Y₃Mg₂Ir₂PdZn (Amm2, #38), (001) surface plane, top layer Zn, then 2 Y by r2SCAN -> electron work function 3.0 eV
Mg₃SeS₂ (Immm, #71), S vacancy (V_{S}), in the growth that favours it most by r2SCAN with HSE06 band edges (remark: further charges may be stable) -> formation energy at the VBM for charge state +2 -2.78 eV, formation energy at the VBM for charge state +1 -0.90 eV, formation energy at the VBM for charge state 0 1.43 eV